Simulation summary

electron-induced loss of a singly charged fluorine cation from gas-phase FeF₂(CO) leaving neutral FeF(CO) and 2 free electrons; B2GP-PLYP-D3(BJ)//ωB97X-D3(BJ) (remark: not checked against measurements; spin-contaminated); thermochemical threshold at 0 K: 22.01 eV
dissociative electron ionisation of isolated Nb(OH)₄ (products: Nb(OH)₃, OH⁺, 2 e⁻); CCSD(T)//ωB97X-D3(BJ) (remark: not checked against measurements; a ground state's spin is unsure); thermochemical threshold at 0 K: 17.33 eV
the gas-phase dissociative electron attachment e⁻ + nPr → CH3CH2CH⁻ + H, parent molecule: propyl radical; CCSD(T)//ωB97X-D3(BJ) (remark: not checked against measurements); thermochemical threshold at 0 K: 4.05 eV
the gas-phase dissociative ionization e⁻ + WClBr4 → WBr4 + Cl⁺ + 2 e⁻; PBE0-D3(BJ)//ωB97X-D3(BJ) (remark: not checked against measurements); thermochemical threshold at 0 K: 15.68 eV
the gas-phase dissociative ionization e⁻ + GeH3I → GeH2I + H⁺ + 2 e⁻; PBE0-D3(BJ)//ωB97X-D3(BJ) (remark: not checked against measurements); thermochemical threshold at 0 K: 16.93 eV
gas-phase dissociative electron attachment e⁻ + SiMeF2 → SiF2⁻ + CH3; CCSD(T)//ωB97X-D3(BJ) (remark: not checked against measurements); thermochemical threshold at 0 K: 1.50 eV
gas-phase dissociative electron attachment e⁻ + n-C6H14 → nBu + C2H5⁻, parent molecule: hexane; CCSD(T)//ωB97X-D3(BJ) (remark: not checked against measurements); thermochemical threshold at 0 K: 3.96 eV
the gas-phase dissociative electron attachment e⁻ + GaMeCl → GaCl + CH3⁻; r2SCAN-D4//ωB97X-D3(BJ) (remark: not checked against measurements); thermochemical threshold at 0 K: 1.00 eV
gas-phase dissociative electron attachment e⁻ + ZnHPh → ZnPh⁻ + H; B2GP-PLYP-D3(BJ)//ωB97X-D3(BJ) (remark: not checked against measurements); thermochemical threshold at 0 K: 2.15 eV
the gas-phase dissociative ionization e⁻ + NiH2 → NiH + H⁺ + 2 e⁻; r2SCAN-D4//ωB97X-D3(BJ) (remark: not checked against measurements; a ground state's spin is unsure); thermochemical threshold at 0 K: 15.82 eV
gas-phase electron–SnClI₃ collision process yielding the SnClI₂⁺ fragment ion, a neutral I atom and 2 free electrons; B2GP-PLYP-D3(BJ)//ωB97X-D3(BJ) (remark: not checked against measurements); thermochemical threshold at 0 K: 10.26 eV
gas-phase dissociative electron attachment e⁻ + ZrCp(OH)2 → Zr(OH)2 + Cp⁻; PBE0-D3(BJ)//ωB97X-D3(BJ) (remark: not checked against measurements; a ground state's spin is unsure); thermochemical threshold at 0 K: 2.79 eV